DFT results

r2SCAN run on amorphous Ga-Zn mixed oxide with a molar Ga-to-Zn ratio of 1:5, Zn atom (bonded to 4 O; 3.88 Å from the defect) (the lower in coupling of 2 such) at an O vacancy (charge 0; the missing O was bonded to 4 Zn; nearest metals Zn at 1.5 Å, Zn at 1.5 Å, Zn at 1.9 Å, Zn at 2.4 Å and Zn at 3.4 Å) (remark: such values missed their lab check; a learned potential made the glass) finished: quadrupole coupling C_Q of ⁶⁷Zn = -13.1 MHz, field-gradient asymmetry η = 0.89
HSE06 on r²SCAN geometries run on amorphous mixed oxide of indium, gallium and zinc in the atomic proportions 2:1:2, Zn atom (bonded to 5 O at 1.95 to 2.32 Å), defect-free, quenched sample 7 (remark: such values missed their lab check; a learned potential made the glass) finished: quadrupole coupling C_Q of ⁶⁷Zn = -11.2 MHz
HSE06 on r²SCAN geometries run on amorphous mixed oxide of indium, gallium and zinc in the atomic proportions 3:2:1, Zn atom (bonded to 4 O; 2.52 Å from the defect) at interstitial H (charge +1; as a hydroxyl; nearest metals Zn at 2.4 Å, Ga at 2.5 Å, Zn at 2.5 Å, In at 2.9 Å and In at 3.1 Å) (remark: such values missed their lab check; a learned potential made the glass) finished: quadrupole coupling C_Q of ⁶⁷Zn = 14.4 MHz
HSE06 on r²SCAN geometries run on amorphous In-Zn oxide (In:Zn = 1:2), Zn atom (bonded to 4 O at 1.90 to 2.09 Å), defect-free, quenched sample 6 (remark: such values missed their lab check; a learned potential made the glass) finished: quadrupole coupling C_Q of ⁶⁷Zn = 26.4 MHz
r2SCAN run on amorphous In-Zn mixed oxide with a molar In-to-Zn ratio of 1:1, Zn atom (bonded to 4 O; 3.63 Å from the defect) at an O vacancy holding one H (charge +1; as H on metal; the missing O was bonded to 1 In and 2 Zn; nearest metals Zn at 1.7 Å, Zn at 1.9 Å, In at 2.2 Å, Zn at 3.3 Å and Zn at 3.5 Å) (remark: such values missed their lab check; a learned potential made the glass) finished: quadrupole coupling C_Q of ⁶⁷Zn = -14.9 MHz, field-gradient asymmetry η = 0.27
HSE06 on r²SCAN geometries run on amorphous In-Zn mixed oxide with a molar In-to-Zn ratio of 1:5, Zn atom (bonded to 4 O; 3.37 Å from the defect) at an O vacancy with one H 2.7 Å away (charge -1; as H on metal; the missing O was bonded to 4 Zn; the metals nearest to the vacant site are Zn at 1.6 Å, Zn at 1.7 Å, Zn at 1.7 Å, Zn at 2.8 Å and Zn at 3.1 Å) (remark: such values missed their lab check; a learned potential made the glass; metals trap two of the electrons, and in HSE06 such forms are almost never as stable as charge +1) finished: quadrupole coupling C_Q of ⁶⁷Zn = -18.4 MHz
HSE06 on r²SCAN geometries run on amorphous Ga-Zn mixed oxide with a molar Ga-to-Zn ratio of 1:1, Zn atom (bonded to 4 O; 3.58 Å from the defect) at an O vacancy holding two H (charge 0; as two H on metals; the missing O was bonded to 2 Ga and 1 Zn; nearest metals Ga at 1.7 Å, Ga at 2.9 Å, Ga at 3.1 Å, Zn at 3.6 Å and Ga at 3.7 Å) (remark: such values missed their lab check; a learned potential made the glass; includes a lasting rearrangement of the glass) finished: quadrupole coupling C_Q of ⁶⁷Zn = 11.2 MHz
r2SCAN run on amorphous Ga-Zn oxide (Ga:Zn = 2:1), Zn atom (neighbours O at 1.85, 1.85 and 1.95 Å; nearest metal Zn at 2.96 Å; 2.29 Å from the defect) at an O vacancy (charge +2; the missing O was bonded to 2 Ga and 1 Zn; nearest metals Ga at 2.3 Å, Zn at 2.3 Å, Ga at 2.4 Å, Ga at 3.1 Å and Ga at 3.4 Å) (remark: such values missed their lab check; a learned potential made the glass) finished: quadrupole coupling C_Q of ⁶⁷Zn = 57.8 MHz, field-gradient asymmetry η = 0.36
r2SCAN run on amorphous In-Ga-Zn oxide (In:Ga:Zn = 2:1:1), Zn atom (bonded to 4 O at 1.87 to 2.32 Å), defect-free, quenched sample 8 (remark: such values missed their lab check; a learned potential made the glass; the sign means little, as η is near 1) finished: quadrupole coupling C_Q of ⁶⁷Zn = 36.4 MHz, field-gradient asymmetry η = 0.95
HSE06 on r²SCAN geometries run on amorphous mixed oxide of indium, gallium and zinc in the atomic proportions 1:1:4, Zn atom (bonded to 4 O at 1.95 to 2.05 Å) (the 2nd highest in coupling of 3 such), defect-free, quenched sample 5 (remark: such values missed their lab check; a learned potential made the glass; the sign means little, as η is near 1) finished: quadrupole coupling C_Q of ⁶⁷Zn = 14.7 MHz
HSE06 on r²SCAN geometries run on amorphous In-Ga-Zn oxide (In:Ga:Zn = 2:1:3), Zn atom (bonded to 3 O; 3.65 Å from the defect) at an O vacancy (charge +2; the missing O was bonded to 2 Ga and 1 Zn; nearest metals Ga at 1.4 Å, Zn at 2.2 Å, Ga at 2.5 Å, Zn at 2.7 Å and Zn at 2.8 Å) (remark: such values missed their lab check; a learned potential made the glass; includes a lasting rearrangement of the glass) finished: quadrupole coupling C_Q of ⁶⁷Zn = 54.6 MHz
HSE06 on r²SCAN geometries run on amorphous Ga-Zn mixed oxide with a molar Ga-to-Zn ratio of 1:2, Zn atom (bonded to 4 O at 1.93 to 2.10 Å), defect-free, quenched sample 3 (remark: such values missed their lab check; a learned potential made the glass) finished: quadrupole coupling C_Q of ⁶⁷Zn = 20.8 MHz
HSE06 on r²SCAN geometries run on amorphous In-Zn mixed oxide with a molar In-to-Zn ratio of 1:3, Zn atom (neighbours O at 1.91, 1.98 and 2.06 Å; H at 1.65 Å; nearest metal Zn at 2.69 Å; 1.65 Å from the defect) at an O vacancy holding one H (charge +1; as H on metal; the missing O was bonded to 1 In and 3 Zn; nearest metals Zn at 2.0 Å, Zn at 2.1 Å, In at 2.4 Å, Zn at 2.8 Å and Zn at 3.4 Å) (remark: such values missed their lab check; a learned potential made the glass) finished: quadrupole coupling C_Q of ⁶⁷Zn = 14.9 MHz, field-gradient asymmetry η = 0.60
HSE06 on r²SCAN geometries run on amorphous InGaZnO4 quenched at 3 K/ps, Zn atom (neighbours O at 2.02, 2.04, 2.14 and 2.38 Å; H at 1.65 Å; nearest metal Ga at 2.82 Å; 1.65 Å from the defect) at an O vacancy with one H 2.3 Å away (charge -1; as H on metal; the missing O was bonded to 2 In and 1 Ga; the metals nearest to the vacant site are Ga at 1.4 Å, In at 1.8 Å, In at 2.2 Å, Ga at 3.3 Å and Zn at 3.5 Å) (remark: such values missed their lab check; a learned potential made the glass; metals trap two of the electrons, and in HSE06 such forms are almost never as stable as charge +1; the sign means little, as η is near 1) finished: quadrupole coupling C_Q of ⁶⁷Zn = -18.0 MHz, field-gradient asymmetry η = 0.94
r2SCAN run on amorphous mixed oxide of indium, gallium and zinc in the atomic proportions 10:1:1, Zn atom (bonded to 5 O; 3.76 Å from the defect) at an O vacancy holding one H (charge -1; as H on metal; the missing O was bonded to 3 In and 1 Ga; nearest metals In at 1.8 Å, Ga at 1.9 Å, In at 2.4 Å, In at 2.8 Å and In at 3.4 Å) (remark: such values missed their lab check; a learned potential made the glass; it may ionize in a larger cell; metals trap two of the electrons, and in HSE06 such forms are almost never as stable as charge +1) finished: quadrupole coupling C_Q of ⁶⁷Zn = 11.8 MHz, field-gradient asymmetry η = 0.67
LAK on r²SCAN geometries run on amorphous mixed oxide of indium, gallium and zinc in the atomic proportions 3:1:1, Zn atom (bonded to 3 O; to 4 O without the defect; 3.52 Å from the defect) at an O vacancy (charge +2; the missing O was bonded to 2 In and 1 Ga; nearest metals Ga at 1.8 Å, In at 2.0 Å, In at 2.5 Å, In at 3.4 Å and Zn at 3.5 Å) (remark: such values missed their lab check; a learned potential made the glass; includes a lasting rearrangement of the glass) finished: quadrupole coupling C_Q of ⁶⁷Zn = 48.1 MHz